Calculated properties

Q: What does LDA give for intermetallic MgIn2 (#139)?
A: The theoretical band gap is 0.00 eV.

Task: estimate the WC result for Cd5S2Se3 (I4/mmm).
Answer: atomic volume 21.4 Å3/atom

Task: estimate the r2SCAN result for intermetallic Nb6Cr5Ni (#71) (lattice parameters set to Nb6Mo5Ni values).
Answer: mean NN distance 2.739 Å and mean first-shell distance at the Cr site 2.863 Å

Task: estimate the PET-OMat-S (machine-learned potential) result for intermetallic NbNi4Co (#216).
Answer: longitudinal sound speed in the polycrystalline material 6.221 km/s, polycrystalline shear wave velocity 3.375 km/s and θD^el 489.9 K

Q: What does SevenNet-0 (machine-learned potential) give for intermetallic UIrGa5 (#123) (+0.5% axial strain in the [100] direction)?
A: The ΔE vs. the undeformed cell is 0.136 meV atom⁻¹ and the uniaxial stress σ (positive in tension) is 0.501 GPa.

Task: estimate the PBEsol result for SrHOBr (P63mc).
Answer: heat of formation -2.12 eV per atom

Q: What does r2SCAN give for the lead magnesium tin selenide PbMgSn2Se4 (#65)?
A: The heat of formation is -0.71 eV per atom.

Q: What does r2SCAN give for ZrRhPdAg (Pmmm) (on the lattice of ZrRhPdCu)?
A: The polycrystalline shear wave velocity is 3.065 km/s and the θD^el is 413.3 K.